Simulation summary

formula	space group	case	functional	remark	result
Cd4Hg2S5Se	P3m1	Al substituting for Hg (next to 1 S and 3 Se), 1 in 6	r2SCAN	-	cell length a 4.212 Å; lattice constant c 20.41 Å; average distance from the dopant site to its 4 nearest neighbors 2.373 Å; relative variation of the volume per atom -0.487 %
HgCd₄S₄Se (112̄0) surface	#160	4.2 Å thick film	r2SCAN+D3(BJ)	-	calculated smallest direct gap 2.162 eV
SnCd₂SiP₄	#82	-	PBEsol	without LO-TO splitting	maximum zone-center phonon frequency (no LO-TO splitting) 453 cm^-1
TaTi₅N₆	#12	neutral He at an interstitial site, relative to the pure elements, supercell of 36 atoms	r2SCAN	-	ΔEf 4.98 eV